DFT results

Task: estimate the r²SCAN result for BaZrN₂ [P4/nmm, tetragonal] (+3% uniaxial deformation along [001], cell otherwise fixed).
Answer: electron effective mass 0.34 m₀